Computed values

Pt5Al (space group P-62m, No. 189), neutral aluminum monovacancy, 36-site supercell by r2SCAN meta-GGA -> mean outward shift of the defect site's first shell of neighbours -0.013 Å, largest shift of a host atom 0.018 Å
Zr4P3S (space group R-3m, No. 166), neutral phosphorus monovacancy (site 2 of 2), 32-site supercell by r2SCAN meta-GGA -> mean outward shift of the defect site's first shell of neighbours 0.159 Å, largest shift of a host atom 0.202 Å
TaNb2Fe8Al (space group P3m1, No. 156), neutral aluminum antisite on the iron site (site 4 of 4), 36-site supercell by r2SCAN meta-GGA -> mean outward shift of the defect site's first shell of neighbours 0.029 Å, largest shift of a host atom 0.047 Å
ZrNbO4 (space group C2/m), neutral Zr vacancy, 36-atom cell by r2SCAN meta-GGA -> mean outward shift of the defect site's first shell of neighbours 0.177 Å, largest shift of a host atom 0.435 Å